First-principles data

| Crystal | Symmetry | Case | experiment | Theory | Result |
|---|---|---|---|---|---|
| CuPt-ordered GaAlAs2 | R3m, No. 160 | at 1 GPa | Al0.5Ga0.5As (alloy, F-43m) at ambient pressure: thermal conductivity = 11 W/(m K) (alloy) | DFT (r2SCAN) | wavenumber of the lowest-lying optical phonon at the Brillouin zone centre (negative if imaginary) 67.56 1/cm; direction-averaged lattice contribution to the thermal conductivity at 300 K 44.56 W/mK; κ_L perpendicular to c at 300 K 46.70 W/mK; c-axis lattice thermal conductivity at 300 K 40.28 W/mK; average lattice thermal conductivity of the isotopically pure crystal at 300 K 45.36 W/mK |
| intermetallic TiNbZn2 | P4/mmm, No. 123 | -1% uniaxial strain along [100] | - | DFT (r2SCAN) | wavenumber of the lowest-lying optical phonon at the Brillouin zone centre (negative if imaginary) 153.4 1/cm |